Calculations on In2S2Te (space group Cc) with DFT (PBEsol) (remark: doubtful) yield a mean electronic dielectric constant ε∞ of 8.126 and an orientationally averaged refractive index in the long-wavelength limit of 2.851.